{"compound": "C14H14Br2N2OZn", "space_group": "P-1", "method": "HSE06+D3", "density [g/cm³]": 1.919, "mean distance to the nearest neighbour [Å]": 1.242, "lattice constant a [Å]": 8.052, "lattice constant b [Å]": 9.260, "lattice constant c [Å]": 10.56, "mean distance from the Br site to its first shell of neighbours [Å]": 2.360}
{"compound": "Fe4IrPdGe2", "space_group": "P-4m2", "method": "PBEsol", "density [g/cm³]": 11.01, "mean distance to the nearest neighbour [Å]": 2.545, "lattice constant a [Å]": 3.892, "lattice constant c [Å]": 6.647, "mean distance from the Pd site to its 8 nearest neighbours [Å]": 2.573}
{"compound": "VGaO4", "space_group": "I41/amd, no. 141", "method": "HSE06", "density [g/cm³]": 4.468, "mean distance to the nearest neighbour [Å]": 1.724, "lattice constant a [Å]": 5.789, "lattice constant c [Å]": 8.193, "mean distance from the Ga site to its 8 nearest neighbours [Å]": 2.626}
{"compound": "NiGeTe2", "space_group": "P4/nmm", "method": "r2SCAN+rVV10", "density [g/cm³]": 6.390, "mean distance to the nearest neighbour [Å]": 2.448, "lattice constant a [Å]": 5.108, "lattice constant c [Å]": 7.701, "mean distance from the Te site to its 4 nearest neighbours [Å]": 2.704}
{"compound": "B2 CuPd", "space_group": "Pm-3m, no. 221", "measured": "a = 3.001 Å (skaergaardite, cubic)", "method": "PBEsol", "density [g/cm³]": 10.85, "mean distance to the nearest neighbour [Å]": 2.566, "lattice constant a [Å]": 2.963, "mean distance from the Pd site to its 12 nearest neighbours [Å]": 2.698}
{"compound": "CdNa6S4", "space_group": "P63mc, no. 186", "measured": "a = 9.124, c = 6.973 Å (hexagonal)", "method": "r2SCAN", "density [g/cm³]": 2.515, "mean distance to the nearest neighbour [Å]": 2.647, "lattice constant a [Å]": 9.106, "lattice constant c [Å]": 6.961, "mean distance from the Cd site to its 4 nearest neighbours [Å]": 2.530}
{"compound": "MnZnY2O6", "space_group": "C2/m, no. 12", "system": "ferromagnetic (110) planes stacked antiferromagnetically", "method": "PBEsol", "density [g/cm³]": 5.997, "mean distance to the nearest neighbour [Å]": 1.964}
{"compound": "KAsSe3", "space_group": "Immm, no. 71", "method": "r2SCAN", "density [g/cm³]": 3.686, "mean distance to the nearest neighbour [Å]": 2.553, "lattice constant a [Å]": 7.378, "lattice constant b [Å]": 8.640, "lattice constant c [Å]": 9.919, "mean distance from the Se site to its first shell of neighbours [Å]": 2.337}
{"compound": "anti-La2O3-type Mg3N2", "measured": "Mg3N2 (body-centred cubic, Ia-3): density = 2.71 g/cm³", "method": "r2SCAN", "density [g/cm³]": 2.931, "mean distance to the nearest neighbour [Å]": 2.120, "lattice constant a [Å]": 3.415, "lattice constant c [Å]": 5.659, "mean distance from the Mg site to its first shell of neighbours [Å]": 2.229}
{"compound": "Hg2BaP2", "space_group": "P-3m1, no. 164", "method": "r2SCAN", "density [g/cm³]": 7.689, "mean distance to the nearest neighbour [Å]": 2.760, "lattice constant a [Å]": 4.436, "lattice constant c [Å]": 7.608, "mean distance from the Ba site to its 12 nearest neighbours [Å]": 3.478}
{"compound": "PbSn2HgSe4", "space_group": "Imma", "system": "Imma order with 62% unlike pairs", "method": "r2SCAN", "density [g/cm³]": 7.408, "mean distance to the nearest neighbour [Å]": 2.985, "lattice constant a [Å]": 8.485, "lattice constant b [Å]": 12.05, "lattice constant c [Å]": 8.430}
{"compound": "WAu7", "space_group": "Fm-3m", "method": "r2SCAN", "density [g/cm³]": 18.70, "mean distance to the nearest neighbour [Å]": 2.906, "lattice constant a [Å]": 8.218, "mean distance from the Au site to its 12 nearest neighbours [Å]": 2.906}
{"compound": "Zn4HgSe2Te3", "space_group": "R3m, no. 160", "method": "HSE06", "density [g/cm³]": 6.000, "mean distance to the nearest neighbour [Å]": 2.575, "lattice constant a [Å]": 4.276, "lattice constant c [Å]": 52.59, "mean distance from the Hg site to its 4 nearest neighbours [Å]": 2.769}
{"compound": "PdIr2Si2", "space_group": "P4/mbm, no. 127", "method": "r2SCAN", "density [g/cm³]": 13.23, "mean distance to the nearest neighbour [Å]": 2.499, "lattice constant a [Å]": 7.029, "lattice constant c [Å]": 2.780, "mean distance from the Ir site to its 13 nearest neighbours [Å]": 2.731}
{"compound": "Cs3PSeS2", "space_group": "Cm", "system": "Cm order with 33% unlike pairs", "method": "r2SCAN", "density [g/cm³]": 3.806, "mean distance to the nearest neighbour [Å]": 2.733, "lattice constant a [Å]": 11.35, "lattice constant b [Å]": 11.03, "lattice constant c [Å]": 7.998, "β of the conventional cell [°]": 92.91}
{"compound": "SnTl2BeTe4", "space_group": "Fmm2, no. 42", "method": "r2SCAN", "density [g/cm³]": 6.855, "mean distance to the nearest neighbour [Å]": 2.783, "lattice constant a [Å]": 12.13, "lattice constant b [Å]": 12.20, "lattice constant c [Å]": 20.57, "mean distance from the Sn site to its 4 nearest neighbours [Å]": 2.779}
{"compound": "AuV", "space_group": "P4/mmm, no. 123", "system": "uniaxial strain ε = -1.5% along [001]", "method": "r2SCAN", "density [g/cm³]": 13.52, "longest distance from Au to its first shell of neighbours [Å]": 2.801, "mean transverse strain [%]": 0.788}
{"compound": "Fe4ZnGa3", "space_group": "R-3m", "method": "r2SCAN", "density [g/cm³]": 7.964, "mean distance to the nearest neighbour [Å]": 2.458, "lattice constant a [Å]": 4.266, "lattice constant c [Å]": 19.76, "mean distance from the Fe site to its first shell of neighbours [Å]": 2.667}
{"compound": "AuWBa2O6", "space_group": "C2/m, no. 12", "method": "r2SCAN", "density [g/cm³]": 8.199, "mean distance to the nearest neighbour [Å]": 2.089, "lattice constant a [Å]": 10.84, "lattice constant b [Å]": 5.619, "lattice constant c [Å]": 5.671, "β of the conventional cell [°]": 118.2}
{"compound": "Hg3SbI3", "space_group": "Pm, no. 6", "method": "r2SCAN", "density [g/cm³]": 6.614, "mean distance to the nearest neighbour [Å]": 2.793, "lattice constant a [Å]": 7.504, "lattice constant b [Å]": 4.948, "lattice constant c [Å]": 7.599, "β of the conventional cell [°]": 100.7}
{"compound": "BS", "space_group": "Fmm2, no. 42", "method": "r2SCAN+rVV10", "density [g/cm³]": 2.570, "mean distance to the nearest neighbour [Å]": 1.834, "lattice constant a [Å]": 3.035, "lattice constant b [Å]": 13.91, "lattice constant c [Å]": 5.250, "mean distance from the S site to its 3 nearest neighbours [Å]": 1.944}
{"compound": "In5RhHf", "space_group": "P4/mmm, no. 123", "method": "PBEsol", "density [g/cm³]": 9.606, "mean distance to the nearest neighbour [Å]": 2.823, "lattice constant a [Å]": 4.539, "lattice constant c [Å]": 7.179, "mean distance from the Hf site to its 14 nearest neighbours [Å]": 3.196}
{"compound": "HgPbSe2", "space_group": "P4/mmm, no. 123", "method": "r2SCAN", "density [g/cm³]": 8.694, "mean distance to the nearest neighbour [Å]": 2.912, "lattice constant a [Å]": 4.061, "lattice constant c [Å]": 13.11, "mean distance from the Se site to its 10 nearest neighbours [Å]": 3.325}
{"compound": "Cd2PbSe2Te", "space_group": "P3m1, no. 156", "method": "r2SCAN", "density [g/cm³]": 7.431, "mean distance to the nearest neighbour [Å]": 2.930, "lattice constant a [Å]": 4.221, "lattice constant c [Å]": 10.39, "mean distance from the Cd site to its 6 nearest neighbours [Å]": 2.923}